We ran PBEsol on the (100) facet of orthorhombic Ge2SiC (Pmn21, No. 31) (film thickness 9.3 Å) and found that its DOS near E_F (about ±0.2 eV) is 0.264 states/eV per atom.
When the (11-20) surface of NiPt (P-6m2) (9.4 Å film) is calculated with AM05, the DOS near E_F (about ±0.2 eV) is 1.663 states/eV per atom, the degree of spin polarisation around E_F is -62.39 % and the maximum spin magnetic moment on a single atom is 0.815 μ_B.
We ran PBEsol on the (110) facet of tetragonal BiPd2SrP (I4mm, No. 107) (film thickness 4.4 Å) and found that its DOS near E_F (about ±0.2 eV) is 0.526 states/eV per atom.
We ran rev-vdW-DF2 on the (010) surface of HfTaNbC3 (Imm2) (9.0 Å film) and found that its DOS near E_F (about ±0.2 eV) is 0.223 states/eV per atom.
We ran PBEsol on the (001) facet of C49 titanium disilicide (Cmcm, No. 63) (film thickness 5.3 Å) and found that its DOS near E_F (about ±0.2 eV) is 0.441 states/eV per atom.
We ran PBEsol on the (010) facet of orthorhombic NbTiSi4 (Amm2, No. 38) (film thickness 5.3 Å) and found that its DOS near E_F (about ±0.2 eV) is 0.662 states/eV per atom.
When a (0001) film of Ga2InAu2 (slab thickness of about 13 Å, surface indexed in the ordered cell) is calculated with PBEsol, the DOS near E_F (about ±0.2 eV) is 0.354 states/eV per atom.
When the (0001) surface of rhombohedral Sb (R-3m) (14.7 Å film) is calculated with LDA (remark: doubtful: the k-mesh, or the interpolation on it, may be too coarse), the DOS near E_F (about ±0.2 eV) is 0.121 states/eV per atom.